First-principles data

Task: estimate the harmonic transition-state theory on RPBE//rev-vdW-DF2 result for (CH3)2NNH2* dissociation into N(CH3)2* and NH2* on Ru(0001) with 2.0 preadsorbed CH2CHCHCH2 per nm² (A = 1.02 nm²) (remark: any barrier to entering the layer is left out; may be too fast, as any rise to the separated fragments isn't counted).
Answer: log10 of the reaction probability per collision from the gas (300 °C, if the layer doesn't block it) -9.5

Q: What does HSE06 ΔSCF on r2SCAN geometries give for Te on O's site in monoclinic HfO2 (space group P21/c) (charge +2, on the O site with 3 Hf at 2.04 to 2.14 Å, atom: Te with 3 O at 2.17 to 2.78 Å and 8 Hf at 2.60 to 3.47 Å, part of the defect) (remark: such values missed their lab check, which had only other elements)?
A: The core-level Te 3d binding-energy shift (relative to Te on O's site at charge 0) is 2.61 eV.